K3ScCl6 in R-3 / HSE12 / cell volume per atom: 31.0 Å³/atom